DFT results

imidazole adsorbed on amorphous SiO2 with 2.1 OSiMe3 and 2.1 OH per nm², not dissociated, surface concentration 0.69E14 cm-2; r2SCAN+rVV10 (remark: distant slab atoms move, so it may depend on the cell's size; one small patch, and a learned potential made the glass; the surface is metastable, as it has a lower form); min. d(H···N), H-bond with surface O-H as the donor 1.60 angstrom; largest change in C-N bond length on adsorption -0.012 angstrom